When neutral Cu_i in intermetallic HfZrCu2Sn4 [P4mm, tetragonal] (32-atom supercell, referenced to the pure elements) is calculated with r2SCAN, the defect formation energy is 1.00 eV.
When neutral V_Ir in BaCaIr2N2 (barium calcium iridium nitride) [P-4m2, tetragonal] (24-atom supercell, referenced to the pure elements) is calculated with PBEsol (remark: doubtful), the defect formation energy is 1.41 eV.
We ran PBEsol on neutral V_Hg in AgCuHgSnTe4 [I-4, tetragonal] (32-atom supercell, referenced to the pure elements) (remark: doubtful) and found that its defect formation energy is 1.16 eV.
We ran HSE06 on neutral Se_Hg in HgGaAlS3Se [P1, triclinic] (35-atom supercell, referenced to the pure elements) (remark: doubtful: it includes the strain energy of another functional's geometry) and found that its defect formation energy is 2.19 eV.
When a neutral Te interstitial in Sc3Sb2Te [P63/mmc] (48-atom cell, from the pure elements) is calculated with LDA (remark: doubtful: it includes the strain energy of another functional's geometry), the defect formation energy is 3.10 eV.
When neutral Si_Zr in ZrRu2Si2 (zirconium ruthenium silicide) [I4/mmm, tetragonal] (25-atom supercell, referenced to the pure elements) is calculated with HSE06 (remark: doubtful: it includes the strain energy of another functional's geometry), the defect formation energy is 4.22 eV.
When neutral Sn_i in Mg2PbSnS4 (magnesium lead tin sulfide) [P2/m, monoclinic] (32-atom supercell, referenced to the pure elements) is calculated with mBEEF (remark: doubtful: it includes the strain energy of another functional's geometry), the defect formation energy is 3.17 eV.
When neutral V_Cu in ordered CuI0.75Cl0.25 [P-43m, cubic] (32-atom supercell, referenced to the pure elements) is calculated with r2SCAN, the defect formation energy is -0.54 eV.
When a neutral Br vacancy (next to 3 Fe) in MnFeBr4 [R-3m] (24-atom cell, from the pure elements) is calculated with PET-OMat-S (machine-learned potential) (remark: doubtful: it includes the strain energy of another functional's geometry), the defect formation energy is 1.26 eV.
We ran HSE06 on neutral B_i in intermetallic UGa3 [Pm-3m, cubic] (U-rich environment, 32 atoms per supercell) (remark: doubtful: it includes the strain energy of another functional's geometry) and found that its defect formation energy is 2.01 eV.
When neutral O_i in KSO4 [P-1, triclinic] (24-atom supercell, referenced to the pure elements) is calculated with PBEsol, the defect formation energy is 0.63 eV.
When neutral Vac_In in intermetallic V6PtIn [Pm-3, cubic] (32-atom supercell, referenced to the pure elements) is calculated with r2SCAN, the defect formation energy is 2.82 eV.
We ran r2SCAN on neutral Pt_Au in Sr2Pt3AuSi4 (strontium platinum gold silicide) [P-4m2, tetragonal] (40-atom supercell, referenced to the pure elements) and found that its defect formation energy is -1.19 eV.
We ran r2SCAN+D3(BJ)-ATM on neutral V_Pd (site 1 of 3) in intermetallic Yb3Pd4 [R-3, rhombohedral] (Pd-rich environment, 28 atoms per supercell) and found that its defect formation energy is 1.29 eV.
We ran PBEsol on neutral H_i in LaIrGe (lanthanum iridium germanide) [P63/mmc, hexagonal] (24-atom supercell, referenced to the pure elements) and found that its defect formation energy is -0.40 eV.
When neutral Vac_Al in VCr2AlB4 (vanadium chromium aluminum boride) [Pmmm, orthorhombic] (32-atom supercell, referenced to the pure elements) is calculated with r2SCAN, the defect formation energy is 3.40 eV.